SiH3SiH2 adsorbed on a (0001) ruthenium surface already carrying 2.5 acetylacetonate groups per square nanometer, 1.59 nm² cell, acac: acetylacetonate
functional: rev-vdW-DF2
remark: this method missed its lab check on clean surfaces; an adsorbate has partly split
formation energy relative to SiH4(g) and H2(g): -3.51 eV

MoO(PhEt) adsorbed on Mo(111), PhEt: ethylbenzene
functional: RPBE//rev-vdW-DF2
remark: the same calculation in rev-vdW-DF2 missed its lab check
E_form using solid Mo and CH4, H2O and H2 gases as references: 6.94 eV

CCHCHCHCCHCHC adsorbed on Rh(111) precovered with 6.0 O per nm², 1.01 nm² cell
functional: RPBE//rev-vdW-DF2
remark: the same calculation in rev-vdW-DF2 missed its lab check on clean surfaces; the layer rearranges into a higher form than its reference, and a lower one may exist
formation energy relative to CH4(g) and H2(g): 12.69 eV
shift in adsorption energy vs. the clean surface (positive if weaker): 2.26 eV

interstitial Cl in amorphous InGaZnO4 (cooled at 3 K/ps), at a site where it rests at charge -1 as a chloride ion, with Cl bonded to Zn at 2.33 Å, Ga at 2.35 Å, Fermi level at the conduction band minimum, against ½Cl2
functional: HSE06 (relaxed in HSE06)
remark: a learned potential made the glass; not checked against measurements; one site in one model
E_form, charge state -1: -0.34 eV

Si-terminated PtSi(011) with adsorbed cyclo[C(CH)CHCHCHCH] (axes b < a < c)
functional: r2SCAN+rVV10//rev-vdW-DF2
remark: the same calculation in rev-vdW-DF2 missed its lab check
formation energy relative to CH4(g) and H2(g): 6.91 eV